First-principles data

pyrite-type MgTe2 in Pa-3 / DFT (LDA) / computed minimum vertical band gap 0.954 eV
beta′-ZnAg in Pm-3m / DFT (r2SCAN) (remark: doubtful) / mean Fermi velocity ⟨vF⟩ 14.67 10⁵ m/s